Simulation summary

pristine copper (111) substrate, surface Cu atom (bonded to H and 9 Cu; level with the adsorbate-free surface's top heavy atom; one of 3 alike) beside reacted HBr (split into Br (on Cu) and H (on Cu)), coverage 1.14 per nm² | r2SCAN+rVV10 (remark: other products may be lower) | Cu–H bond length: 1.72 Å | shortest Cu–Cu bond length: 2.50 Å | largest bond length d(Cu–Cu): 2.54 Å